Simulation summary

When InCuSe2 [I-42d, no. 122] (same cell size and shape as CuGaSe2) is calculated with DFT-PBE, the calculated VBM–CBM gap is 0.00 eV. When unstrained InCuSe2 (chalcopyrite, I-42d) is measured, the band gap is 1.04 eV.